{"compound": "electron-impact ion-pair formation from gas-phase ZnFI giving ZnF⁺ and I⁻", "method": "ωB97M-V//ωB97X-D3(BJ)", "remark": "not checked against measurements", "thermochemical onset at 0 K [eV]": 9.65}